First-principles data

Crystal; Theory; Remark; Thermodynamic threshold (T = 0 K) [eV]
Br-loss channel forming GeF2Br⁻ in DEA to gaseous GeF2Br2; B2GP-PLYP-D3(BJ)//ωB97X-D3(BJ); not checked against measurements; -0.50